Formula, Case, Method, Bader charge of the reacting Ti atom at the transition state [e], Bader charge of the reacting N atom at the transition state [e], Bader charge of the reacting Ga atom at the transition state [e], Bader charge of the reacting C atom at the transition state [e]
clean TiN (100) facet, "reaction [C6H6N]* + GaMe3 → Me* + [C6H6N]GaMe2 (GaMe3 = trimethylgallium) at a full inhibitor layer of aniline (bound by aniline → C6H6N* + ½ H2; 4.5 per nm²), less one molecule per cell,, 1.78 nm² periodic slab model", r2SCAN+rVV10, 1.96, -1.28, 1.45, -0.54